Crystal  Symmetry  Functional  Result
Sn<sub>3</sub>Si<sub>3</sub>C<sub>8</sub>  R3m, #160  LAK  DOS within ~0.4 eV of E<sub>F</sub> 0.030 states/eV per atom
WCo<sub>2</sub>Ni  P4/mmm, #123  GGA-PBEsol  single-crystal elastic constant C33 435.2 GPa; single-crystal elastic constant C44 186.4 GPa; VRH Poisson's ratio 0.286; aggregate compressional wave velocity V<sub>P</sub> 6.110 km/s; polycrystalline transverse sound velocity 3.346 km/s; θ<sub>D</sub> from elastic constants 495.2 K